In₀.₅₆₂₅Al₀.₁₂₅Ga₀.₃₁₂₅Sb/Ga₀.₁₂₅In₀.₈₇₅As interface (substrate: InAs₀.₈₁₂₅Sb₀.₁₈₇₅(001)) by HSE06 + spin-orbit coupling => barrier height for electrons going from the first layer to the second layer -0.859 eV, barrier height for holes going from the first layer to the second layer 0.533 eV, theoretical E_g(first layer) 0.438 eV, theoretical E_g(second layer) 0.112 eV
GaAs/Ga₀.₆₈₇₅Al₀.₃₁₂₅As interface (substrate: GaAs(001)) by HSE06 + spin-orbit coupling => barrier height for electrons going from the first layer to the second layer 0.233 eV, barrier height for holes going from the first layer to the second layer 0.180 eV, theoretical E_g(first layer) 1.30 eV, theoretical E_g(second layer) 1.72 eV
Ga₀.₅₆₂₅Al₀.₄₃₇₅As/Zn₀.₁₂₅Mg₀.₈₇₅S₀.₅₆₂₅Se₀.₄₃₇₅ interface (substrate: In₀.₆₈₇₅Al₀.₃₁₂₅P(110)) by HSE06 + spin-orbit coupling (remark: this method failed a lab check: barrier for electrons) => barrier height for electrons going from the first layer to the second layer 0.158 eV
In0.0625Ga0.9375N/Al0.75Ga0.25N on GaN(0001) by HSE06 + spin-orbit coupling => barrier height for electrons going from the first layer to the second layer 1.08 eV, theoretical E_g(first layer) 2.96 eV, theoretical E_g(second layer) 4.54 eV
GaP0.25Sb0.75/In0.875Al0.125P0.8125Sb0.1875 on InP(001) by HSE06 + spin-orbit coupling => barrier height for electrons going from the first layer to the second layer -0.386 eV, barrier height for holes going from the first layer to the second layer 0.642 eV, theoretical E_g(first layer) 0.858 eV, theoretical E_g(second layer) 1.11 eV
Si₀.₈₄₃₇₅Ge₀.₀₆₂₅Sn₀.₀₉₃₇₅/Ge₀.₈₁₂₅Si₀.₁₈₇₅ interface (substrate: Si₀.₇₅Ge₀.₂₅(110)) by HSE06 + spin-orbit coupling => barrier height for electrons going from the first layer to the second layer 0.287 eV, barrier height for holes going from the first layer to the second layer -0.385 eV, theoretical E_g(first layer) 0.699 eV, theoretical E_g(second layer) 0.601 eV
Ga₀.₅₆₂₅In₀.₄₃₇₅As/In₀.₄₃₇₅Al₀.₅₆₂₅As₀.₃₇₅P₀.₆₂₅ interface (substrate: In₀.₄₃₇₅Al₀.₅₆₂₅As₀.₃₇₅P₀.₆₂₅(001)) by HSE06 + spin-orbit coupling => barrier height for electrons going from the first layer to the second layer 0.578 eV, barrier height for holes going from the first layer to the second layer 0.670 eV, theoretical E_g(first layer) 0.762 eV, theoretical E_g(second layer) 2.01 eV
Ga₀.₈₁₂₅Al₀.₁₈₇₅Sb/Al₀.₅₆₂₅In₀.₄₃₇₅Sb interface (substrate: GaSb(001)) by HSE06 + spin-orbit coupling => barrier height for electrons going from the first layer to the second layer 0.296 eV, barrier height for holes going from the first layer to the second layer 0.0420 eV, theoretical E_g(first layer) 0.800 eV, theoretical E_g(second layer) 1.14 eV
In₀.₄₃₇₅Al₀.₅Ga₀.₀₆₂₅As/Al₀.₂₅Ga₀.₇₅As₀.₃₇₅P₀.₆₂₅ interface (substrate: GaAs(001)) by HSE06 + spin-orbit coupling => barrier height for electrons going from the first layer to the second layer 0.0501 eV, barrier height for holes going from the first layer to the second layer 0.182 eV, theoretical E_g(first layer) 1.54 eV, theoretical E_g(second layer) 1.78 eV
GaAs/GaAs0.25P0.75 on GaAs(001) by HSE06 + spin-orbit coupling => barrier height for electrons going from the first layer to the second layer 0.151 eV, barrier height for holes going from the first layer to the second layer 0.195 eV, theoretical E_g(first layer) 1.30 eV, theoretical E_g(second layer) 1.65 eV
β-Ga₁.₂₅Al₀.₇₅O₃/β-AlGa₀.₅In₀.₅O₃ interface (substrate: β-Ga₂O₃(001)) by a dielectric-dependent hybrid + spin-orbit coupling => barrier height for electrons going from the first layer to the second layer -0.455 eV, theoretical E_g(first layer) 5.71 eV, theoretical E_g(second layer) 5.14 eV
KTaO3/KNb0.75Ta0.25O3 interface (substrate: KNb0.75Ta0.25O3(001)) by a dielectric-dependent hybrid + spin-orbit coupling (remark: this method failed a lab check: barrier for electrons) => barrier height for electrons going from the first layer to the second layer -0.592 eV